Computed values

| Compound | Symmetry | Case | Method | Remark | Result |
|---|---|---|---|---|---|
| MgZrPdCu | F-43m | - | r2SCAN+SOC | - | DOS near EF (about ±0.2 eV) 0.747 states/eV per atom; average Fermi velocity 4.181 10⁵ m/s |
| LiInRh4O8 | F-43m, cubic | neutral interstitial fluorine (F_i), 28-atom supercell, referenced to the pure elements | HSE06 hybrid DFT | doubtful: it includes the strain energy of another functional's geometry | ΔEf -0.1 eV |